DFT results

We ran optB88-vdW on TaNbSi$_2$C$_4$ in P3m1 ((10-10) plane strained biaxially by -4.5%) (remark: doubtful) and found that its density of states N(E) averaged over approximately E$_F$ ± 0.2 eV is 0.328 states/eV per atom.
When VTiCN in R3m is calculated with HISS, the density of states N(E) averaged over approximately E$_F$ ± 0.2 eV is 0.281 states/eV per atom and the average v$_F$ is 6.058 10⁵ m/s.
When Co2AlSi2 in P-3m1 is calculated with HSE06, the density of states N(E) averaged over approximately E$_F$ ± 0.2 eV is 0.209 states/eV per atom.
We ran r2SCAN+SOC on Ag3ZnIn2 in P4/mmm (on the lattice of Mg3ZnIn2) and found that its density of states N(E) averaged over approximately E$_F$ ± 0.2 eV is 0.334 states/eV per atom.
We ran r2SCAN-L on TaRuCu intermetallic in I4mm and found that its density of states N(E) averaged over approximately E$_F$ ± 0.2 eV is 0.528 states/eV per atom and its average v$_F$ is 1.873 10⁵ m/s.
When Ti$_2$CuAl intermetallic in Pmmm is calculated with BEEF-vdW, the density of states N(E) averaged over approximately E$_F$ ± 0.2 eV is 1.060 states/eV per atom and the average v$_F$ is 2.909 10⁵ m/s.
When RuNi$_3$Al$_4$ intermetallic in P4/mmm is calculated with OFR2, the density of states N(E) averaged over approximately E$_F$ ± 0.2 eV is 0.471 states/eV per atom.
We ran r2SCAN on WMoSn intermetallic in I4/mmm ((001) plane strained biaxially by +1%) and found that its density of states N(E) averaged over approximately E$_F$ ± 0.2 eV is 0.308 states/eV per atom, its E$_{strain}$ is 3.953 meV atom⁻¹ and its ⟨σ$_∥$⟩ (tension positive) is 3.381 GPa.
When InAlNSb in P2221 is calculated with r2SCAN (remark: doubtful: it relaxed to a cell whose proportions differ from the given one's by over 8%), the density of states N(E) averaged over approximately E$_F$ ± 0.2 eV is 0.423 states/eV per atom.
When PtSn$_2$ intermetallic in I4/mcm is calculated with HSE06, the density of states N(E) averaged over approximately E$_F$ ± 0.2 eV is 0.376 states/eV per atom.
When Ni2Bi in Fd-3m is calculated with TPSS, the density of states N(E) averaged over approximately E$_F$ ± 0.2 eV is 0.661 states/eV per atom, the spin polarization near the Fermi level is 3.85 % and the highest spin magnetic moment among all atomic sites is 0.382 μB.
We ran HSEsol on PdCo$_8$ intermetallic in I4/mmm ((001) plane strained biaxially by +3%) (remark: doubtful: the cells may be in different spin or electronic states, so their differences needn't come from the stated change) and found that its density of states N(E) averaged over approximately E$_F$ ± 0.2 eV is 0.256 states/eV per atom, its spin polarization near the Fermi level is -29.76 %, its highest spin magnetic moment among all atomic sites is 2.168 μB, its E$_{strain}$ is -7.390 meV atom⁻¹ and its ⟨σ$_∥$⟩ (tension positive) is -0.162 GPa.